Simulation summary

pristine W(110), MoF6 adsorbed on a full inhibitor layer of butanethiol (bound by BuSH → C4H9S* + ½ H2; 6.1 per nm²), supercell area of 1.48 nm² | rev-vdW-DF2//r²SCAN+rVV10 (remark: not checked against measurements; the adsorbed precursor is ionized, so this holds only at about one per cell) | adsorption energy for molecular (undissociated) adsorption, negative if favorable -1.34 eV
β-Si3N4(0001) with 6.0 Cl and 6.0 NH per nm², RuO4 adsorbed, 1.50 nm² cell, gas at 10 Pa | transition-state theory on r²SCAN+rVV10 (remark: not checked against measurements) | base-10 logarithm of the equilibrium fractional coverage of the intact adsorbate at 250 °C, without reactions -9.0